DFT results

When an ordered monolayer of the amine C6H7N (R-NH2 → RNH2*, R = phenyl) on clean Pt(111) single-crystal surface (4.28 molecules/nm², 2 per cell) is calculated with rev-vdW-DF2 (remark: this kind of calculation missed its lab check; such tilts were far too large; not every molecule is bonded to the surface), the mean tilt of the tails from the surface normal is 49 degrees.
When an ordered monolayer of the phosphonic acid C4H11O3P (R-PO(OH)2 → RPO3H* + H*, R = butyl, H* on a surface anion) on rutile GeO2, clean (110) surface (2.8 molecules/nm², 1 per cell) is calculated with r2SCAN+rVV10 on rev-vdW-DF2 geometries (remark: not checked against measurements; sensitive to the slab's thickness), the reaction energy per molecule (from the uncoated surface and the gas, negative if favourable) is -3.70 eV.
When the reaction TiCpCl3* → Ti(cyclo[CCHCHCHCH])Cl3* + H* on Si-terminated C54-TiSi2(111) precovered with 8.8 Si per nm² (1.36 nm² cell) is calculated with RPBE//rev-vdW-DF2 (remark: the barrier may be far too high, as the top wasn't joined to the reactant; no saddle, as the path falls straight to the products; the reactant is unbound in this method, so this means little), the energy of the proposed path's top above the adsorbed reactant is 1.42 eV.
When substitutional gold on the magnesium site (Au_{Mg}) in MgO (charge +2, spin 1/2, about D4h symmetry, nucleus: Mg with 6 O at 2.04 to 2.11 Å, 4.29 Å from the atom with the most spin, mean of 2 alike) is calculated with DD-PBE0 on HSE06 geometries (remark: the isotropic part lacks core polarization), the isotropic ²⁵Mg hyperfine coupling a is -2.55 MHz and the axial ²⁵Mg hyperfine coupling b (A∥ = a + 2b) is -0.68 MHz.
When In at the Σ11 (113)[1-10] symmetric tilt grain boundary in bcc Mo (substituting for Mo 1.7 Å from the boundary plane, one solute atom per 0.99 nm²) is calculated with r²SCAN (remark: this method missed its lab check), the segregation energy from a substitutional site in bulk Mo (negative if bound) is -0.27 eV.
When the reaction Ru(cymene)* + O* → Ru(cyclo[C(CH(CH2)(CH3))CHCHC(CH3)CHCH])* + OH* on Ru(10-15) (cymene: p-cymene) is calculated with harmonic transition-state theory on optB88-vdW//rev-vdW-DF2 (remark: the same calculation in rev-vdW-DF2 missed its lab check on barriers; an adsorbate's ring lies on the surface, and has nearly left its metal), the log10 of the forward rate constant in s⁻¹ (200 °C, per site at unit coverages) is -2.9, the log10 of the forward rate constant in s⁻¹ (300 °C, per site at unit coverages) is -0.1 and the log10 of the forward rate constant in s⁻¹ (400 °C, per site at unit coverages) is 1.8.
When the reaction Si-N-H* + AlMe3 → Si-N-AlMe2* + CH4 (next cycle's ligand exchange; following N-H* + SiCl4 → N-SiCl3* + HCl and then N-SiCl3* + NH3 → N-SiCl2(NH2)* + HCl and then N-SiCl2(NH2)* + NH3 → N-SiCl(NH2)2* + HCl and then N-SiCl(NH2)2* + NH3 → N-Si(NH2)3* + HCl; the grafted Si is bonded to one NH of the surface) on β-Si3N4(0001) slab with 6.0 NH2 and 6.0 NH surface sites per nm² (1.50 nm² surface cell) is calculated with r2SCAN+rVV10 (remark: this method missed its lab check on barriers), the activation barrier (from the adsorbed state) is 1.19 eV, the transition-state energy (relative to the separated reactants) is -0.41 eV and the reverse barrier (from the adsorbed products) is 1.75 eV.
We ran r²SCAN on cubic SrTiO3 (Pm-3m) with Zr on 6.25% of the Ti sites (1.0×10²¹ cm⁻³) (periodic array of neutral dopants, at the undoped r2SCAN lattice, no spin-orbit coupling) (remark: not checked against measurements; forms that distort the whole host were lower) and found that its shift on doping of the lowest level into which the conduction band edge splits is 0.039 eV, its spectral weight of the lowest level into which the conduction band edge splits is 88 %, its shift on doping of the second-lowest level into which the conduction band edge splits is 0.261 eV and its spectral weight of the second-lowest level into which the conduction band edge splits is 11 %.
We ran optB88-vdW//rev-vdW-DF2 on the dissociation of adsorbed CoCl2 into adsorbed CoCl and Cl on Co/Si-terminated CoSi(100) with 15.4 preadsorbed H atoms per nm² (1.17 nm² surface supercell) (remark: this method puts whole depositions too far uphill; the program warned about an electronic state) and found that its reaction energy (each species adsorbed separately) is 0.27 eV.
We ran rev-vdW-DF2 on the NiSi2(111) surface reaction HCHO* → CH2* + O* (Si-terminated slab, 15.6 at./nm² of preadsorbed Si) (1.15 nm² surface supercell) (remark: the surface itself rearranges; the layer rearranges into a lower form than its reference; the barrier may be too low, as DFT didn't follow the whole path) and found that its C-O distance in the transition state (breaking bond) is 2.34 Å, its magnitude of the transition state's imaginary frequency (rigid slab) is 142 cm-1, its net Bader charge on the adsorbate in the transition state is -1.97 e and its zero-point correction to the forward barrier is -0.10 eV.
When O interstitial near the amorphous ZrO2/amorphous Al2O3 interface (5.3 Å into amorphous ZrO2 from interface 1, bonded to 1 O + 2 Zr at charge +2 and to 3 Zr at charge -2) is calculated with HSE06 (remark: one site in one model; shallow levels aren't counted; the defect moves or rebonds away from this site; its depth differs with its charge), the stable charge with the Fermi level at the VBM of amorphous ZrO2 is 2 e and the stable charge with the Fermi level at the CBM of amorphous ZrO2 is -2 e.
When a Ga atom (neighbours O at 1.83, 1.86 and 1.88 Å; H at 1.56 Å; nearest metal Ga at 3.19 Å; 1.56 Å from the defect) at an O vacancy holding one H (charge +1; as H on metal; the missing O was bonded to 3 Ga; nearest metals Ga at 1.7 Å, Ga at 2.3 Å, Ga at 2.5 Å, Ga at 2.9 Å and Ga at 3.3 Å) in amorphous gallium zinc oxide with an atomic Ga:Zn ratio of 5:1 is calculated with HSE06 ΔSCF on r2SCAN geometries (remark: not checked against measurements; a learned potential made the glass; without the cell's charged background, about 0.2 eV higher per unit of positive charge), the core-level Ga 2p binding-energy shift (relative to its element's mean in the defect-free film) is -0.68 eV.